Calculated properties

Within GGA-PBE, a freestanding sheet of indium monosulfide is found to have an electron affinity of 4.7 eV. A freestanding sheet of vanadium(III) bromide (+0.5% equibiaxial in-plane strain) was studied in LAK, where its electron affinity equals 5.7 eV. A sheet of SiP (on the lattice of GeP) was studied in GGA-PBEsol, where its electron affinity equals 4.2 eV. A freestanding sheet of GST124 was studied in GGA-PBEsol, where its electron affinity equals 4.1 eV. Within HSE06@PBE, a sheet of MoTe2 is found to have an electron affinity of 3.4 eV. Within r²SCAN, a freestanding sheet of HfZrS2Se2 is found to have an electron affinity of 5.3 eV. A freestanding sheet of PbBi2Te4 was studied in PBEsol+SOC, where its electron affinity equals 4.9 eV. A sheet of MgZnCl4 was studied in GGA-PBEsol, where its electron affinity equals 3.2 eV. Within rev-vdW-DF2, a freestanding sheet of In6Se5S (remark: doubtful) is found to have an electron affinity of 4.8 eV. Within r²SCAN, a freestanding sheet of tin monoxide is found to have an electron affinity of 2.4 eV. A freestanding sheet of tin disulfide was studied in r2SCAN+D3(BJ), where its electron affinity equals 5.1 eV. Within GGA-PBEsol, a freestanding sheet of ordered SnS1.5Se0.5 (remark: doubtful) is found to have an electron affinity of 5.2 eV. A sheet of SnS was studied in r²SCAN (remark: doubtful: it relaxed to a cell whose proportions differ from the given one's by over 8%), where its electron affinity equals 3.1 eV. Within GGA-PBE, a freestanding sheet of GeNBr (constrained to the SnNBr lattice) is found to have an electron affinity of 6.2 eV. Within r²SCAN, a freestanding sheet of ordered GeSe0.5Te0.5 (+0.5% equibiaxial in-plane strain) is found to have an electron affinity of 3.6 eV. Within HSE06@PBE, a freestanding sheet of ZrTe2I2 is found to have an electron affinity of 3.8 eV. A freestanding sheet of lead selenide was studied in GGA-PBEsol, where its electron affinity equals 3.3 eV. A freestanding sheet of SbVC2 (+1.2% equibiaxial in-plane strain) was studied in HSE (remark: doubtful), where its electron affinity equals 5.3 eV. Within PBE0@PBE, a sheet of Bi2P2SeTe2S3 (remark: doubtful) is found to have an electron affinity of 4.0 eV. Within PW91, a sheet of HfSnS4 is found to have an electron affinity of 6.3 eV. Within GGA-PBEsol, a sheet of Al4Te2SeS (remark: doubtful) is found to have an electron affinity of 3.8 eV. A freestanding sheet of ordered GaSe0.75S0.25 was studied in HSEsol, where its electron affinity equals 3.5 eV. Within r²SCAN, a freestanding sheet of ordered Hf0.5Ti0.5S2 is found to have an electron affinity of 5.7 eV. A freestanding sheet of MoSeTe (+2.4% equibiaxial in-plane strain) was studied in GGA-PBEsol, where its electron affinity equals 4.1 eV. A freestanding sheet of gallium selenide was studied in vdW-DF-cx, where its electron affinity equals 3.7 eV. Within r²SCAN, a freestanding sheet of Sb2SeTe2 (+1.5% uniaxial strain along the shortest lattice vector) (remark: doubtful) is found to have an electron affinity of 4.2 eV. Within GGA-PBEsol, a freestanding sheet of W3S5Se (+1.5% uniaxial strain along the shortest lattice vector) (remark: doubtful) is found to have an electron affinity of 3.7 eV. Within r²SCAN, a sheet of H4MgCdO4 (+1% biaxial strain in its plane) is found to have an electron affinity of 1.2 eV. A freestanding sheet of SnSiS2Se2 (+6% equibiaxial in-plane strain) was studied in HSE06@PBE (remark: doubtful), where its electron affinity equals 6.0 eV. A freestanding sheet of ZrSnS4 was studied in GGA-PBEsol, where its electron affinity equals 6.4 eV. A freestanding sheet of BiInSe3 (uniaxial ΔL/L0 = +3.6% along the in-plane direction orthogonal to a shortest lattice vector) was studied in r²SCAN, where its electron affinity equals 5.0 eV. Within GGA-PBE, a sheet of GaN is found to have an electron affinity of 3.1 eV.